Calculated properties

compound & space group & system & theory & remark & Sr 3d core-level binding energy shift relative to substitutional Sr on the Zr site in charge state -2 [eV] \\
\hline
monoclinic ZrO2 & P21/c & Si on Zr's site next to Sr on Zr's site, charge -2, atom: Sr with 7 O at 2.26 to 2.53 Å, part of the defect & HSE06 ΔSCF on r²SCAN geometries & such values missed their lab check, which had only other elements & 0.45 \\